We ran HSE on the Al self-interstitial in alpha-Al2O3 (R-3c) (charge -2, spin 1/2, about C3 symmetry, nucleus: Al with 3 O at 1.81 Å and 1 Al at 2.25 Å, 4.67 Å from the atom with the most spin) (remark: the state is in doubt) and found that its ²⁷Al C_Q is -10.1 MHz, its EFG asymmetry parameter η is 0.00, its site spin magnetisation (Voronoi-cell integration) is 0.006 electrons, its PAW-sphere s spin population of the atom is 0.002 electrons and its p-orbital spin population in the atom's PAW sphere is 0.002 electrons.
We ran DD-PBE0 on HSE06 geometries on a N-on-Al antisite defect in aluminum nitride AlN (charge -3, spin 1/2, about C1 symmetry, nucleus: Al with 4 N at 1.83 to 1.90 Å, 3.64 Å from the atom with the most spin) and found that its ²⁷Al C_Q is -3.93 MHz and its site spin magnetisation (Voronoi-cell integration) is 0.002 electrons.